DFT results

| Formula | Case | Functional | Remark | Zirconium 3d5/2 ionisation energy referred to the adsorbate-free surface's vacuum level after calibration against a single measured line [eV] |
|---|---|---|---|---|
| hydroxylated monoclinic ZrO2(-111), with 4.5 bridging OH per nm² | surface Zr atom (bonded to 8 O; 1.9 Å below the adsorbate-free surface's top heavy atom) beside reacted B2H6 (rearranged), coverage 0.75 per nm² | r2SCAN ΔSCF on r2SCAN+rVV10 geometries | its lab check passed, but had no case like this; its calibration, in a metal, may not carry over; other products may be lower; less sure for a transition metal in a compound | 186.33 |